DFT results

Formula & Symmetry & Theory & Result \\
\hline
monoclinic MgSnO$_{2}$ & P2$_{1}$/m, #11 & HSE06@PBE & theoretical band gap 2.59 eV \\
triclinic ScTaO$_{4}$ & P$\bar{1}$, #2 & GGA-PBEsol & volume 10.8 Å³/atom \\
hexagonal ordered Ta$_{0.5}$Nb$_{0.5}$P & P$\bar{6}$m2, #187 & r2SCAN+rVV10 & lowest optical phonon at the zone centre (negative if imaginary) 188.3 cm⁻¹ \\
rhombohedral Y$_{3}$FeAu$_{4}$Cd & R$\bar{3}$, #148 & GGA-PBE & lattice constant a 8.637 Å; lattice constant c 18.16 Å \\